According to ωB97M-V//PBE0-D3(BJ), the gas-phase reaction MnCp(CO)2(PMe3) → MnCp(CO)2 + PMe3 (remark: this method missed its lab check; unsure, as CCSD(T) disagrees; a ground state's spin is unsure) has a bond dissociation enthalpy (BDE) at 298 K of 189.1 kJ mol⁻¹, a reaction Gibbs free energy at 298 K and 1 bar of 127 kJ mol⁻¹, a reaction Gibbs free energy at 500 K and 1 bar of 84 kJ mol⁻¹ and a reaction Gibbs free energy at 700 K and 1 bar of 41 kJ mol⁻¹.
According to ωB97M(2)//PBE0-D3(BJ), the gas-phase reaction InCl2(OSiH3) → InCl2 + OSiH3 (remark: not checked against measurements) has a bond dissociation enthalpy (BDE) at 298 K of 365.4 kJ mol⁻¹.
At the ωB97M(2)//PBE0-D3(BJ) level, the gas-phase reaction PtCl2(PMe3)2 → PtCl(PMe3)2 + Cl (remark: not checked against measurements) shows a bond dissociation enthalpy (BDE) at 298 K of 394.6 kJ mol⁻¹.
According to r2SCAN-D4//PBE0-D3(BJ), the gas-phase reaction ZrCl3(NH2) → ZrCl2(NH2) + Cl (remark: not checked against measurements) has a bond dissociation enthalpy (BDE) at 298 K of 484.3 kJ mol⁻¹.
According to r2SCAN-D4//PBE0-D3(BJ), the gas-phase reaction Hf(MeCp)Br3 → Hf(MeCp)Br2 + Br (remark: not checked against measurements) has a bond dissociation enthalpy (BDE) at 298 K of 417.5 kJ mol⁻¹.
At the ωB97M(2)//PBE0-D3(BJ) level, the gas-phase reaction LiCl → Li + Cl (remark: not checked against measurements) shows a bond dissociation enthalpy (BDE) at 298 K of 458.1 kJ mol⁻¹.
According to ωB97M(2)//PBE0-D3(BJ), the gas-phase reaction MoEtCl5 → MoCl5 + Et has a bond dissociation enthalpy (BDE) at 298 K of 67.2 kJ mol⁻¹.
At the PBE0-D3(BJ) level, the gas-phase reaction GaMe2(CF3) → GaMe2 + CF3 (remark: not checked against measurements) shows a bond dissociation enthalpy (BDE) at 298 K of 301.8 kJ mol⁻¹ and an entropy of reaction at 298 K and 1 bar of 152 J/(mol K).
At the ωB97M-V//PBE0-D3(BJ) level, the gas-phase reaction SiCl(OH)3 → SiCl(OH)2 + OH (remark: not checked against measurements) shows a bond dissociation enthalpy (BDE) at 298 K of 565.9 kJ mol⁻¹, a reaction Gibbs free energy at 298 K and 1 bar of 516 kJ mol⁻¹, a reaction Gibbs free energy at 500 K and 1 bar of 483 kJ mol⁻¹ and a reaction Gibbs free energy at 700 K and 1 bar of 450 kJ mol⁻¹.
At the ωB97M-V//PBE0-D3(BJ) level, the gas-phase reaction ZrCl3Br → ZrCl2Br + Cl (remark: not checked against measurements) shows a bond dissociation enthalpy (BDE) at 298 K of 471.9 kJ mol⁻¹, a reaction Gibbs free energy at 298 K and 1 bar of 430 kJ mol⁻¹, a reaction Gibbs free energy at 500 K and 1 bar of 401 kJ mol⁻¹ and a reaction Gibbs free energy at 700 K and 1 bar of 372 kJ mol⁻¹.
According to PBE0-D3(BJ), the gas-phase reaction TaF4(hmds) → TaF4 + hmds (hmds: bis(trimethylsilyl)amido) (remark: not checked against measurements) has a bond dissociation enthalpy (BDE) at 298 K of 428.3 kJ mol⁻¹ and an entropy of reaction at 298 K and 1 bar of 229 J/(mol K).
At the CCSD(T)//PBE0-D3(BJ) level, the gas-phase reaction Pt(Me-amd)2 → Pt(Me-amd) + Me-amd (Me-amd: N,N'-dimethylacetamidinato) (remark: not checked against measurements; the program warned about an electronic state) shows a bond dissociation enthalpy (BDE) at 298 K of 487.8 kJ mol⁻¹.